First-principles data

HSEsol gives HgZnSi2As4 in Pc a calculated lowest direct bandgap of 1.57 eV, a calculated E_g (with SOC) of 1.48 eV, a ρ of 5.82 g/cm³ and an energy relative to competing phases of 9 meV per atom.
DFT-HSE06 predicts that Zn5BeSe4Br4 in P222 has a calculated lowest direct bandgap of 2.87 eV, a ρ of 4.15 g/cm³ and an energy relative to competing phases of 5 meV per atom.
DFT-HSE06 predicts that YZr2Co2NiSb3 in P3m1 has a calculated lowest direct bandgap of 1.55 eV.
DFT-HSE06 predicts that K2InGaSn4 in Cc has a calculated lowest direct bandgap of 1.15 eV.
r2SCANh gives Ti3O3F6·H2O in Cmm2 a calculated lowest direct bandgap of 3.82 eV, a ρ of 2.91 g/cm³ and an energy relative to competing phases of 100 meV per atom.
r2SCAN+U gives TlCuO in C2/c a calculated lowest direct bandgap of 1.35 eV and a calculated E_g (with SOC) of 1.13 eV.
DFT-HSE06 predicts that Rb4Si5O12 in P42/n has a calculated lowest direct bandgap of 6.28 eV and a calculated E_g (with SOC) of 6.28 eV.
DFT-HSE06 gives CeTa3S6 in R32 a calculated lowest direct bandgap of 1.59 eV.